Simulation summary

Y3AlN2 (P63/mmc, hexagonal) | r²SCAN | resistivity times mean free path along worst axis 133 ×10⁻¹⁶ Ω m²
Au6Zn2Ge (C2/m, monoclinic) | r²SCAN | electrons per atom (filled shells, Au 5d) 9.7 | band centre from the Fermi level (filled shells, Au 5d) -4.72 eV | electrons per atom (filled shells, Zn 3d) 10 | band centre from the Fermi level (filled shells, Zn 3d) -7.74 eV | electrons per atom (filled shells, Ge 4s) 1.8 | band centre from the Fermi level (filled shells, Ge 4s) -8.46 eV
Ca2Ag2Si (C2/c, monoclinic) | r²SCAN | mean Bader charge (Ca) 1.37 e | mean Bader charge (Ag) -0.82 e | mean Bader charge (Si) -1.09 e
Y2AlVO6 (P21/c, monoclinic) | r2SCAN+U | distance to the next valence band of its spin 0.00 eV
Ra3Re2O9 (R-3m, rhombohedral) | r²SCAN | plasma frequency 1.48 eV | rms Fermi velocity 2.37 ×10⁵ m/s | resistivity times mean free path 54.5 ×10⁻¹⁶ Ω m² | lowest plasma frequency 0.72 eV | highest plasma frequency 1.74 eV | resistivity times mean free path along best axis 40.1 ×10⁻¹⁶ Ω m²
C11H14ClN3O (P21, monoclinic) | r2SCAN+rVV10 | mean Bader basin volume (C) 9.5 Å³ | mean Bader basin volume (H) 4.8 Å³ | mean Bader basin volume (O) 17.3 Å³ | mean Bader basin volume (N) 14.4 Å³ | mean Bader basin volume (Cl) 34.6 Å³
Sc6Sn2N (Fm-3m) | r²SCAN | magnetic moment 0.49 μB/atom
Sr2Pd3CuSi2 (P3m1, trigonal) | r²SCAN | field gradient Vzz (Cu) 7.12 ×10²¹ V/m² | field gradient's asymmetry (Cu) 0.00 | quadrupole coupling size (Cu) 37.9 MHz | highest NQR line (Cu) 18.9 MHz
ZrIrPdSn (F-43m) | r²SCAN | wavelength (dip in reflectance) 480 nm | reflectance (dip in reflectance) 40 %
CsYTe3O8 (R-3) | r²SCAN | electrons per atom (filled shells, Te 5p) 1.9 | band centre from the valence band top (filled shells, Te 5p) -4.20 eV | electrons per atom (filled shells, O 2p) 5.0 | band centre from the valence band top (filled shells, O 2p) -2.43 eV
PrEuCuS3 (Pnma, orthorhombic) | r²SCAN | elastic constant (C44) 44.9 GPa | elastic constant (C55) 47.0 GPa | elastic constant (C66) 34.5 GPa
copper germanium sulfide (Fdd2, orthorhombic) | r²SCAN | bulk modulus 82 GPa
Ca2RhCu3 (R-3m, rhombohedral) | r²SCAN | bulk modulus 90 GPa
Ca2Rh2Al3 (C2/m, monoclinic) | r²SCAN | nearest neighbours (Rh–Al) 2.51 Å | nearest neighbours (Ca–Rh) 2.94 Å
Sc4IrPt2 (R-3m, rhombohedral), 193Ir Mössbauer spectrum | r²SCAN | isomer shift against Ir metal (Ir) 1.34 mm/s
bismuth copper oxytelluride (P4/nmm, tetragonal) | r²SCAN | energy above hull 24 meV/atom | cohesive energy 3.42 eV/atom | density 8.84 g/cm³ | formation energy with spin-orbit coupling -0.497 eV/atom
Mg3AgGa12 (P4/mmm, tetragonal) | r²SCAN | mean Bader charge (Mg) 1.58 e | mean Bader charge (Ag) -0.17 e | mean Bader charge (Ga) -0.38 e
SrNi2Cu4 (I4/mmm, tetragonal) | r²SCAN | width of hyperbolic range 0.00 eV | mean interband ε2 from 800 to 2500 nm 42
MgCl2·2H2O (C2/m, monoclinic) | r2SCAN+rVV10 | quadrupole coupling size (O) 9.59 MHz | highest NQR line (O) 2.68 MHz | field gradient Vzz (H) 3.78 ×10²¹ V/m² | field gradient's asymmetry (H) 0.14 | quadrupole coupling size (H) 0.261 MHz | highest NQR line (H) 0.205 MHz
cesium vanadium trichloride (P63/mmc, hexagonal) | r2SCAN+U+rVV10 | quadrupole coupling size (V) 0.363 MHz | highest NQR line (V) 0.078 MHz | field gradient Vzz (Cl) -6.16 ×10²¹ V/m² | field gradient's asymmetry (Cl) 0.45 | quadrupole coupling size (Cl) 12.2 MHz | highest NQR line (Cl) 6.29 MHz
Ba2Sn3S8 (C2/m, monoclinic) | r2SCAN+rVV10 | electron density of states mass 0.37 m_e | effective density of conduction states at 300 K 5.7e+18 per cm³ | distance to the next conduction band 0.53 eV | hole mass 2.5 m_e | hole density of states mass 7.3 m_e | effective density of valence states at 300 K 5e+20 per cm³
LaPd6In6 (Immm) | r²SCAN | plasma frequency 3.37 eV | rms Fermi velocity 3.69 ×10⁵ m/s | resistivity times mean free path 18.5 ×10⁻¹⁶ Ω m² | lowest plasma frequency 2.76 eV | highest plasma frequency 4.23 eV | resistivity times mean free path along best axis 13.9 ×10⁻¹⁶ Ω m²
Zr2PdZn2 (C2/m, monoclinic) | r²SCAN | electrons per atom (filled shells, Zr 4d) 3.3 | band centre from the Fermi level (filled shells, Zr 4d) -1.78 eV | electrons per atom (filled shells, Pd 4d) 9.3 | band centre from the Fermi level (filled shells, Pd 4d) -3.51 eV | electrons per atom (filled shells, Zn 3d) 9.9 | band centre from the Fermi level (filled shells, Zn 3d) -7.34 eV
LiErW2O8 (P2/c, monoclinic) | r²SCAN | formation energy -2.77 eV/atom